Computed values

compound; symmetry; case; functional; remark; result
ordered In₁.₅Al₀.₅Se₃; No. 146; +1.5% biaxial strain in the (0001) plane, other dimensions held; r2SCAN-L; -; DOS within ~0.2 eV of E_F 0.140 states/eV per atom
ordered BaMg₀.₅Cd₁.₅Ge₂; No. 21; -; PBEsol+D3(BJ); doubtful; DOS within ~0.2 eV of E_F 0.360 states/eV per atom
Heusler ScCu₂In; -; -; DFT-LDA; -; "DOS within ~0.2 eV of E_F 0.356 states/eV per atom; average v_F 5.979 10⁵ m/s"
La₂Pt; No. 140; on the lattice of La2Ni; DFT (r2SCAN); -; "DOS within ~0.2 eV of E_F 1.012 states/eV per atom; polarization-averaged intraband plasma energy 3.594 eV; in-plane Drude plasma frequency 3.127 eV; c-axis Drude plasma frequency 4.382 eV; product of resistivity and electron mean free path, averaged over directions 16.25 10⁻¹⁶ Ω m²; basal-plane ρλ 19.40 10⁻¹⁶ Ω m²"
TiMnNiAl; No. 216; -; r2SCAN+rVV10; -; DOS within ~0.2 eV of E_F 0.121 states/eV per atom
AuSnSb2; Cmmm; at 2 GPa; rev-vdW-DF2; doubtful; DOS within ~0.2 eV of E_F 0.477 states/eV per atom
VFeF6; R-3; +2% biaxial strain in the (0001) plane; DFT (PBEsol); -; "DOS within ~0.2 eV of E_F 0.577 states/eV per atom; spin polarization near E_F -100 %; largest on-site spin moment 3.764 μ_B; strain energy per atom 0.472 meV/atom; average in-plane normal stress (+ tensile, − compressive) 0.541 GPa"
NiPtSb₂; No. 164; -; hybrid DFT (HSE06); -; "DOS within ~0.2 eV of E_F 0.362 states/eV per atom; average v_F 8.466 10⁵ m/s; G_Hill 46.47 GPa; VRH-averaged elastic modulus E 124.8 GPa; C11 189.9 GPa; C12 113.3 GPa"